First-principles data

| Formula | Symmetry | System | Theory | Result |
|---|---|---|---|---|
| A7 Sb | - | under +2.25% shear between [11̄00] and [0001] | HSE06 hybrid DFT | DOS near E_F (about ±0.2 eV) 0.050 states/eV per atom; strain-induced change in total energy 1.595 meV per atom; shear stress σ_s 0.720 GPa |
| CaMg2Au2 | I4/mmm | - | AM05 | DOS near E_F (about ±0.2 eV) 0.445 states/eV per atom |